{"compound": "Ca3Co2V3O12", "space_group": "C2/c", "method": "r2SCAN+U", "density [g/cm³]": 4.02, "energy above competing phases [meV/atom]": -20}
{"compound": "cubic Mg31InGe16", "space_group": "I-43m, cubic", "method": "B3LYP", "net moment [μB/atom]": 0.00}